First-principles data

compound, space group, case, method, remark, result
2H-TaSe2, P63/mmc, "(0001) surface, ending in Se over Ta", r2SCAN+rVV10, -, computed gap at face 0.16 eV
Ga7BN8, "Cm, #8", nitrogen on the boron site, r2SCAN with HSE06 band edges, -, unpaired electrons (charge +2) 0.00; unpaired electrons (charge +1) 1; unpaired electrons (charge 0) 0.00; unpaired electrons (charge -1) 1; unpaired electrons (charge -2) 0.00
MgCdTe2, P3m1, "(11-20) surface, ending in MgCdTe2 over MgCdTe2, from the bulk band edges", r2SCAN+rVV10, -, electron affinity 3.9 eV
Hg2CdSe2S (001) surface, "Cmc21, #36", a half-occupied layer of Cd termination above 2 Hg, r2SCAN+rVV10, -, work function 4.2 eV
molybdenite (MoS2), "P63/mmc, #194", cobalt replacing molybdenum, r2SCAN+rVV10 with HSE06 band edges, -, emission width at 300 K (electron capture at charge 0) 0.19 eV
HgS0.114Te0.886, "F-43m, #216", random solid solution, r2SCAN+rVV10, -, formation energy -0.2 eV per atom
TlBe2(BO3)F2, R32, "(10-14) surface, ending in O over Be, from the bulk band edges", HSE, -, ionization potential 8.1 eV
cesium europium bromide CsEuBr3, "Pnma, #62", "(001) surface, 2 Br termination above Br", r2SCAN+rVV10, -, tensile surface stress averaged over directions 0.0 N/m
hafnon (HfSiO4), -, titanium replacing hafnium paired with a silicon vacancy, r²SCAN, Ti_Hf–v_Si(-4) may not be converged; Ti_Hf–v_Si can rearrange into a lower defect; v_Si(-4) may not be converged; v_Si can rearrange into a lower defect, binding energy (positive if they attract) (Ti_Hf(0) + v_Si(-4) → Ti_Hf–v_Si(-4)) 1.11 eV
yttrium selenide Y2Se3, "Fddd, #70", "yttrium vacancy, site 16g at 0.12 0.12 0.38, in the growth that favours it most", r2SCAN+rVV10 with HSE06 band edges, further charges may be stable, formation energy with Fermi level in mid gap 2.58 eV
defect chalcopyrite ZnAl2Se4, -, "lithium replacing zinc, in the growth that favours it most", r2SCAN with HSE06 band edges, further charges may be stable, formation energy with Fermi level at valence band top (charge 0) 0.88 eV; formation energy with Fermi level at valence band top (charge -1) 1.64 eV
barium aluminum telluride BaAl2Te4, "P4/nbm, #125", aluminum self-interstitial, r2SCAN+rVV10 with HSE06 band edges, further charges may be stable, transition level above valence band (+2/+1) 0.22 eV; transition level below conduction band (+2/+1) 2.03 eV
Al6C3N2, R-3m, "(01-12) surface, ending in N over 2 Al", r²SCAN, -, surface energy 1.9 J/m²
C54 TiSi2, -, lanthanum dissolved at low concentration, r²SCAN, it replaces Ti; with a chemical potential of -1.59 eV for the replaced atom, heat of solution from its element 3.21 eV
Sc4SiS2 (001) surface, "Cmcm, #63", "a half-occupied layer of Sc termination above S, Sc and ScSi", r²SCAN, -, outer atoms move out from slab middle (Sc) -0.61 Å
CdAsP, I212121, "Si on P's site, in the growth that favours it most", r2SCAN with HSE06 band edges, -, formation energy with Fermi level in mid gap 1.56 eV
Mg3TeO6, R-3, "N on O's site, site 18f at 0.03 0.19 0.88, in the growth that favours it most", r2SCAN with HSE06 band edges, -, formation energy with Fermi level at valence band top (charge +1) 2.99 eV; formation energy with Fermi level at valence band top (charge 0) 4.41 eV; formation energy with Fermi level at valence band top (charge -1) 7.16 eV
indium titanium oxide In2Ti2O7, "C2/m, #12", hydrogen interstitial defect, r2SCAN with HSE06 band edges, -, emission width at 300 K (hole capture at charge 0) 0.68 eV
monoclinic HfO2, P21/c, Lu on Hf's site next to W on Hf's site, HSE, -, binding energy (positive if they attract) (Lu_Hf(-1) + W_Hf(+2) → Lu_Hf–W_Hf(+1)) 0.59 eV; binding energy (positive if they attract) (Lu_Hf(-1) + W_Hf(+1) → Lu_Hf–W_Hf(0)) 0.33 eV; binding energy (positive if they attract) (Lu_Hf(-1) + W_Hf(0) → Lu_Hf–W_Hf(-1)) 0.09 eV; binding energy (positive if they attract) (Lu_Hf(-1) + W_Hf(-1) → Lu_Hf–W_Hf(-2)) -0.26 eV
SnHPO4, "P21/c, #14", "sulfur replacing oxygen, site 4e at 0.49 0.08 0.77", HSE, -, transition level above valence band (+2/0) 1.19 eV; transition level below conduction band (+2/0) 3.26 eV
Cu2HgSiTe3S, "Cm, #8", lanthanum replacing mercury, r2SCAN+rVV10 with HSE06 band edges, -, transition level above valence band (+1/0) 0.78 eV; transition level below conduction band (+1/0) 0.01 eV
hexagonal BaAl2O4, P63, "(10-11) surface, ending in O over 2 O, from the bulk band edges", HSE, -, electron affinity 1.1 eV
sphalerite (ZnS), -, hydrogen interstitial defect, HSE, -, net spin moment (charge +1) 0 μB; net spin moment (charge -1) 0 μB
Nb6MoMn intermetallic, "I4/mmm, #139", "(101) surface, Nb termination above Nb and Mn", r²SCAN, -, work function 3.7 eV